Computed values

1. Y2CrO6 (C2/c): r²SCAN net spin moment 0.00 μB per atom
2. Cs3Ti5O11 (P21/m): r2SCAN, for its lowest face surface energy 0.09 J m-2, work function Φ 1.73 eV
3. orthorhombic perovskite ZrSrO3 (No. 62): r²SCAN formation energy per atom -3.59 eV/atom [experiment: formation enthalpy -1778.2 kJ/mol, or -3.686 eV/atom (298 K)]
4. In23MnAs8Se23Br (No. 8), (10-1) facet: r2SCAN+rVV10 surface energy γ 0.56 J m-2
5. CaTh2N3F (R-3m): r2SCAN+rVV10 calculated density 8.32 g/cm^3, energy above the convex hull of competing phases 29 meV per atom, cohesive energy of the solid 6.64 eV/atom
6. Sr2B5O9(OH)·H2O (P1): r²SCAN bulk modulus K 73 GPa
7. Zn12Ni34N11 (No. 123): r²SCAN bulk modulus K 199 GPa
8. FeScSi2 (No. 55): r²SCAN formation energy per atom -0.56 eV/atom
9. Ba2ThN2 (R-3m): r2SCAN+U bulk modulus K 46 GPa
10. ZrScP2 (No. 129): r2SCAN+rVV10 formation energy per atom -1.64 eV/atom
11. RhCoTlO4 (No. 62): r²SCAN maximum atomic magnetic moment μ_max 1.58 Bohr magnetons, magnetization 0.00 T, Fermi-level spin polarization magnitude 0.00 %, energy advantage of parallel spin alignment over the best alternative arrangement -55 meV per magnetic atom
12. AsO2 (No. 33): r2SCAN+rVV10 formation energy per atom -1.21 eV/atom [experiment: As2O4 (phase not stated): formation enthalpy -734.3 kJ/mol (298 K)]
13. NiMgNd2O6 (No. 14): r²SCAN shear modulus G 90 GPa, Young's modulus (Y) 227 GPa
14. AgAl12 (R-3): r²SCAN formation energy per atom 0.02 eV/atom
15. Ti3WAl2 (P-3m1): r²SCAN calculated density 6.62 g/cm^3, energy above the convex hull of competing phases -31 meV per atom, cohesive energy of the solid 5.24 eV/atom, DOS(EF) 0.33 per eV per atom
16. La2NF (No. 141): r²SCAN cell volume per atom 18.1 A^3/atom